{"compound": "Hf3Zr2CN4(110) surface", "space_group": "I4/mmm, #139", "system": "slab thickness = 6.8 Å", "method": "HSE12s", "remark": "doubtful: it includes the strain energy of another functional's geometry", "surface formation energy [J/m²]": 1.61}
{"compound": "ScBi2S4Cl(010) surface", "space_group": "C2/m, #12", "system": "slab thickness = 3.9 Å", "method": "r2SCAN+D3(BJ)-ATM", "remark": "doubtful: it includes the strain energy of another functional's geometry", "surface formation energy [J/m²]": 0.40}
{"compound": "HfAgCuIn", "space_group": "F-43m", "system": "(110) surface, 9.2 Å film", "method": "r2SCAN meta-GGA", "surface formation energy [J/m²]": 1.36}
{"compound": "Zr2Rh2Ag", "space_group": "P4/mbm", "system": "(100) surface, 3.7 Å film", "method": "r2SCAN meta-GGA", "surface formation energy [J/m²]": 1.91}